With PBE, we obtain for Fe(Al) (site 7 of 7) in Al13Os4 [P-1] (1-in-26 replacement) a lattice parameter a of 4.277 angstrom, a b lattice parameter of 7.741 angstrom, a cell parameter along the c axis of 9.075 angstrom, a mean dopant–neighbour distance over the 12 closest atoms of 2.701 angstrom and a change in cell volume per atom of -0.460 %.
Calculations on C substituting for N (site 1 of 2) in beta-Si3N4 [P63/m] (1 in 16) with PBEsol yield a lattice parameter a of 7.710 angstrom, a cell parameter along the c axis of 2.913 angstrom, a mean dopant–neighbour distance over the 3 closest atoms of 1.818 angstrom and a change in cell volume per atom of 1.421 %.
Calculations on VFe2Al [Immm] (under +2% of biaxial strain in the (110) plane) with PBE yield a lattice parameter a of 3.972 angstrom, a b lattice parameter of 4.125 angstrom and a cell parameter along the c axis of 5.833 angstrom.
Calculations on In3P2As [I-4m2] with PBEsol yield a lattice parameter a of 4.204 angstrom and a cell parameter along the c axis of 17.86 angstrom.
Calculations on CuCo2BiO4 [P-1] with PBEsol yield a lattice parameter a of 2.930 angstrom, a b lattice parameter of 4.835 angstrom and a cell parameter along the c axis of 6.552 angstrom.
With PBE, we obtain for Te(I) in wurtzite copper monoiodide (1-in-18 replacement) a lattice parameter a of 4.283 angstrom, a cell parameter along the c axis of 7.059 angstrom and a change in cell volume per atom of -0.213 %.
With r2SCAN, we obtain for Sc3InAl2N6 [C2] a lattice parameter a of 5.392 angstrom, a b lattice parameter of 9.281 angstrom and a cell parameter along the c axis of 5.405 angstrom.
With PBEsol, we obtain for Mg3Zn5O8 [P3m1] a lattice parameter a of 3.257 angstrom and a cell parameter along the c axis of 20.66 angstrom.